SevenNet-l3i5 (machine-learned potential) predicts that In2Ga2AsP2Sb in P2, No. 3 (at 2 GPa) has a lowest optical phonon at the zone centre (negative if imaginary) of 61.18 cm⁻¹.
hybrid DFT (HSE06) gives Ga2BiSbO8 in Immm, No. 71 a calculated band gap of 1.8 eV.
rVV10 gives HgP2 in P63/mmc a volume of 24 Å³ per atom.
DFT (r2SCAN) gives Na6S2Se in I4/mmm, No. 139 a calculated band gap of 2.9 eV.
DFT (r2SCAN) predicts that Ti3P4 in Pnma, No. 62 (remark: without LO-TO splitting) has a highest zone-center phonon frequency of 468 cm⁻¹.
MACE-MPA-0 (machine-learned potential) predicts that Ag5Sn in R32, No. 155 has a bulk modulus of 64 GPa.
DFT-PBEsol gives In2Al3P4Sb in R3m, No. 160 an elastic constant C13 of 38.67 GPa, an elastic constant C33 of 135.5 GPa, an elastic constant C44 of 31.02 GPa, a Poisson's ratio (Hill average) of 0.282, a Vickers hardness (empirical estimate) of 5.384 GPa and a longitudinal speed of sound in a polycrystal of 5.522 km/s.
PET-OMAD-S (machine-learned potential) predicts that Ga3BN4 in P-43m, No. 215 has a highest zone-centre vibration of the computed cell of 725.1 cm⁻¹ and an energy of mixing from GaN and BN in the F-43m structure of 192.6 meV/atom.